Compound; Symmetry; Case; Theory; Remark; Result
Mo; Im-3m; ordered alloy with Li on 1 of 16 Mo sites, neutral Mo15Li cell of symmetry Pm-3m, in tension along [100], other stresses relaxed; r²SCAN; -; "true tensile stress (at 13.9% tensile strain) 27.2 GPa; true tensile stress (at 15% tensile strain) 27.0 GPa; true tensile stress (at 16.2% tensile strain) 26.2 GPa; true tensile stress (at 17.5% tensile strain) 24.7 GPa"
GaSb; F-43m, cubic; stretched along [100] with all other stress components relaxed to a constant 4 GPa hydrostatic pressure, stress and strain in excess of their hydrostatic values; RPBE; -; "true tensile stress (at 15% tensile strain) 9.05 GPa; true tensile stress (at 17.5% tensile strain) 10.2 GPa; true tensile stress (at 20% tensile strain) 11.0 GPa; true tensile stress (at 22.5% tensile strain) 11.7 GPa; true tensile stress (at 25% tensile strain) 12.0 GPa; true tensile stress (at 27.5% tensile strain) 11.8 GPa"
NbN; Fm-3m, cubic; stretched along [111] with all other stress components relaxed to a constant 4 GPa hydrostatic pressure, stress and strain in excess of their hydrostatic values; r²SCAN; in r2SCAN the structure is unstable, or nearly so, even before it's strained; "true tensile stress (at 30% tensile strain) 73.9 GPa; true tensile stress (at 32.5% tensile strain) 80.8 GPa; true tensile stress (at 35% tensile strain) 87.2 GPa; true tensile stress (at 37.5% tensile strain) 92.8 GPa; true tensile stress (at 40% tensile strain) 97.5 GPa; true tensile stress (at 42.5% tensile strain) 101.3 GPa"
NiSi; Pnma, orthorhombic; MnP structure with b < a < c, strained uniaxially along the (001) normal, no lateral cell relaxation; r²SCAN; not well converged with the k-mesh, so an early peak may not be real; "true tensile stress (at 1.2% tensile strain) 2.92 GPa; true tensile stress (at 3% tensile strain) 7.08 GPa; true tensile stress (at 6% tensile strain) 12.7 GPa; true tensile stress (at 9% tensile strain) 16.8 GPa"
CoAl; Pm-3m, cubic; strained along the (100) plane normal, no lateral cell relaxation; r²SCAN; run without spin, though a magnetic state lies lower at the highest stress; "true tensile stress (at 1.2% tensile strain) 3.88 GPa; true tensile stress (at 3% tensile strain) 8.79 GPa; true tensile stress (at 6% tensile strain) 15.4 GPa; true tensile stress (at 9% tensile strain) 20.4 GPa; true tensile stress (at 12% tensile strain) 24.5 GPa; true tensile stress (at 15% tensile strain) 27.7 GPa"
Mo2C; Pbcn, orthorhombic; ζ-Fe2N prototype, lattice axes ordered a < c < b, tensile loading along [010], transverse and shear stresses relaxed; PBEsol; past the first instability in r2SCAN; "true tensile stress (at 12.5% tensile strain) 34.0 GPa; true tensile stress (at 15% tensile strain) 36.2 GPa; true tensile stress (at 17.5% tensile strain) 36.7 GPa; true tensile stress (at 20% tensile strain) 36.4 GPa; true tensile stress (at 22.5% tensile strain) 36.6 GPa; true tensile stress (at 25% tensile strain) 36.8 GPa"
La2O3; P-3m1, trigonal; A-type structure, pulled in tension along [2-1-10], other stress components fully relaxed; RPBE; -; "true tensile stress (at 1% tensile strain) 0.45 GPa; true tensile stress (at 2.5% tensile strain) 1.12 GPa; true tensile stress (at 5% tensile strain) 2.39 GPa"
SiC; F-43m, cubic; constant hydrostatic P = −2 GPa, tension ∥ [100], other σij relaxed, σ and ε referenced to the state under P alone; PBEsol; -; "true tensile stress (at 15% tensile strain) 52.1 GPa; true tensile stress (at 17.5% tensile strain) 60.1 GPa; true tensile stress (at 20% tensile strain) 67.5 GPa; true tensile stress (at 22.5% tensile strain) 74.1 GPa; true tensile stress (at 25% tensile strain) 79.8 GPa; true tensile stress (at 27.5% tensile strain) 84.5 GPa"
W; Im-3m, cubic; ordered alloy with Sb substituting for 1 of 16 W atoms, charge-neutral W15Sb cell with Pm-3m symmetry, uniaxial tensile loading along [100], all other stress components relaxed to zero; PBEsol; -; "true tensile stress (at 1% tensile strain) 3.14 GPa; true tensile stress (at 2.5% tensile strain) 7.45 GPa; true tensile stress (at 5% tensile strain) 13.6 GPa; true tensile stress (at 7.5% tensile strain) 18.2 GPa; true tensile stress (at 10% tensile strain) 21.4 GPa; true tensile stress (at 12.5% tensile strain) 22.6 GPa"
WC; P-6m2, hexagonal; WC-type, uniaxial strain perpendicular to (11-20), lateral lattice parameters fixed; r²SCAN; -; "true tensile stress (at 1.2% tensile strain) 8.47 GPa; true tensile stress (at 3% tensile strain) 19.9 GPa; true tensile stress (at 6% tensile strain) 35.9 GPa; true tensile stress (at 9% tensile strain) 48.6 GPa; true tensile stress (at 12% tensile strain) 58.8 GPa; true tensile stress (at 15% tensile strain) 66.3 GPa"